Calculated properties

With DD-PBE0 on HSE06 geometries, we obtain for the Sc_{Si}–As_{Si} pair in 4H-SiC (space group P63mc, no. 186) (4H polytype, charge +1, spin 1/2, on the hexagonal site of Si and the quasi-cubic site of Si, about Cs symmetry, nucleus: Si with 4 C at 1.86 to 1.90 Å, 1.88 Å from the atom with the most spin) (remark: the isotropic part lacks core polarization) an isotropic ²⁹Si hyperfine coupling a of 24.7 MHz and an axial ²⁹Si hyperfine coupling b (A∥ = a + 2b) of 0.39 MHz.

With PBEsol on HSE06 geometries, we obtain for the Se_{Si}–As_{Si} pair in Si (charge 0, spin 1/2, about C3v symmetry, nucleus: Si with 4 Si at 2.35 to 2.36 Å, 3.86 Å from the atom with the most spin, mean of 3 alike) (remark: probably depends on the cell's size; the isotropic part lacks core polarization) an isotropic ²⁹Si hyperfine coupling a of -12.8 MHz and an axial ²⁹Si hyperfine coupling b (A∥ = a + 2b) of -0.57 MHz.

Calculations on the Ti_{Si}–Mg_{Si} pair in beta-Si3N4 (charge -1, spin 1/2, about C1 symmetry, nucleus: Si with 4 N at 1.73 to 1.74 Å, 3.33 Å from the atom with the most spin) with HSE06 (remark: the isotropic part lacks core polarization) yield an isotropic ²⁹Si hyperfine coupling a of 3.42 MHz and an axial ²⁹Si hyperfine coupling b (A∥ = a + 2b) of -0.58 MHz.